{"formula": "PtPd3Ge4", "sg": "Cmc21", "xc": "PET-OMat-S (machine-learned potential)", "atomic volume [Å^3/atom]": 16.7}